At the rVV10 level, GeSbTe3 (P21/m) shows a lowest optical phonon at the zone centre (negative if imaginary) of 33.08 cm⁻¹. According to GGA-PBEsol, tetragonal CsLi2TeCl (I4mm, #107) has a volume of 28 Å³/atom. According to MACE-MPA-0 (machine-learned potential), orthorhombic Rb2Cu2SSe (Amm2, #38) has a formation energy of -0.7 eV/atom. According to PET-MAD-S 1.6 (machine-learned potential), tetragonal Mg5PdIn (P4/mmm, #123) has a shear modulus (Hill average) of 26.35 GPa, a Young's modulus (Hill average) of 67.19 GPa, an elastic constant C11 of 85.89 GPa, an elastic constant C12 of 27.98 GPa, an elastic constant C13 of 38.07 GPa and an elastic constant C33 of 68.68 GPa. According to GGA-PBEsol, Ca2Zn2SiGa (P-6m2) has a bulk modulus of 55 GPa. According to AM05, cubic PtPdAl2 (Fm-3m, #225) has a density of states within about 0.2 eV of the Fermi level of 0.323 states/eV per atom and a mean Fermi velocity of 9.881 10⁵ m/s. At the r²SCAN level, cubic Mg2PdAg (Fm-3m, #225) shows an electron-phonon coupling constant λ of 0.234 and an electrons' mean free path at 300 K of 22.15 nm. At the r²SCAN level, Ti2Si5C7 (R3m) shows a formation energy of -0.3 eV/atom. At the GGA-PBEsol level, orthorhombic Na2Li (Cmcm, #63) shows a density of states within about 0.4 eV of the Fermi level of 0.468 states/eV per atom, a shear modulus (Hill average) of 2.49 GPa, a Young's modulus (Hill average) of 6.86 GPa, a highest zone-centre vibration of the computed cell of 189.7 cm⁻¹, an energy of mixing from Na and Li in the P63/mmc structure of 39.70 meV/atom and a Poisson's ratio (Hill average) of 0.376. At the r2SCAN+rVV10 level, monoclinic ordered GeS1.5Se0.5 (Pm, #6) shows a density of 4.296 g/cm³, a mean distance to the nearest neighbour of 2.426 Å, a lattice constant a of 5.981 Å, a lattice constant b of 3.461 Å, a lattice constant c of 5.983 Å and a β of the conventional cell of 90.01 °. According to PBEsol+SOC, rhombohedral MgMoF6 (R-3, #148) has a net magnetic moment of 0.2 μB/atom. At the rev-vdW-DF2 level, tetragonal LaSn2Sb (P4/mmm, #123) (remark: doubtful) shows a mean Fermi velocity of 6.353 10⁵ m/s. At the r2SCAN+SOC level, tetragonal LaZr2N3 (I4/mmm, #139) shows a density of states within about 0.2 eV of the Fermi level of 0.273 states/eV per atom. At the HSE06 level, hexagonal MgHf2B6 (P6/mmm, #191) shows a computed band gap of 0.0 eV. At the r²SCAN level, VPt4 (I4/m) shows a lowest optical phonon at the zone centre (negative if imaginary) of 98.27 cm⁻¹. At the r²SCAN level, tetragonal V8MoWAl2 (I4/mmm, #139) shows a density of states within about 0.4 eV of the Fermi level of 0.915 states/eV per atom, a highest zone-centre vibration of the computed cell of 370.7 cm⁻¹ and an energy of mixing from V4MoAl and V4WAl in the P4/mmm structure of 1.067 meV/atom. According to r²SCAN, RbNa2TaSe4 (I-42m) has a lattice constant a of 7.555 Å, a lattice constant c of 8.938 Å, a density of 4.090 g/cm³, a mean distance to the nearest neighbour of 2.678 Å and a mean distance from Na to its 4 nearest neighbours of 2.894 Å. At the LDA level, trigonal Be2CdZnTe4 (P3m1, #156) shows a mean electron effective mass of 0.12 m_e. At the GGA-PBEsol level, monoclinic TiAlRu2 (C2/m, #12) shows a volume of 14 Å³/atom. According to r2SCAN+rVV10, tetragonal Cr3WSb8 (P422, #89) (-1.2% biaxial strain in the (110) plane) has a density of states within about 0.4 eV of the Fermi level of 0.502 states/eV per atom, a spin polarisation near the Fermi level of 23.74 %, a largest spin moment on one atom of 3.740 μB, an energy relative to the unstrained cell of 3.034 meV/atom and a mean in-plane stress, positive in tension of -1.938 GPa. At the HSE06 level, θ-Ni2Si (P63/mmc) shows a density of states within about 0.2 eV of the Fermi level of 0.372 states/eV per atom. At the HISS level, trigonal ordered Mg0.25Cd0.75S (P3m1, #156) shows a volume of 24 Å³/atom. At the GGA-PBEsol level, PdPtNi2Ge2 (P4mm) shows a lowest optical phonon at the zone centre (negative if imaginary) of 85.26 cm⁻¹, a resistivity from phonons at 300 K (in the basal plane) of 13.28 μΩ cm, a resistivity from phonons at 300 K (along c) of 18.20 μΩ cm, an electron-phonon coupling constant λ of 0.137 and an electrons' mean free path at 300 K of 19.58 nm. According to r²SCAN, K2NiF4-type Ca2SiO4 (I4/mmm) (+1% biaxial strain in the (100) plane) has a lowest optical phonon at the zone centre (negative if imaginary) of 196.1 cm⁻¹, a mean electronic relative permittivity of 3.497 and a long-wavelength refractive index (mean over directions) of 1.870. In the lab, unstrained Ca2SiO4 (β (larnite), P21/c) shows a refractive index of 1.715 (at 589 nm).